Computed values

According to PET-OMat-S (machine-learned potential), ordered Ge0.5Si0.5C [Pmm2] (remark: doubtful: it includes the strain energy of another functional's geometry) has a total energy with respect to the P-6m2 configuration with 0% unlike-atom pairs of -22.63 meV atom⁻¹.